DFT results

When the reaction in which H$_2$O$_2$ oxidises the Ge–Ge bond of the germanium model fragment Ge(GeH$_3$)$_3$-GeH$_3$ in an aqueous medium (etchant conc. 1 M, single-step oxidation, 3 added explicit H₂O) is calculated with ωB97M-V/SMD//B3LYP-D4 (remark: this method missed its lab check), the electronic energy of the transition state relative to the separated reactants (2 Ge-O bonds form, Ge-Ge breaks and O-O breaks) is 116.3 kJ/mol.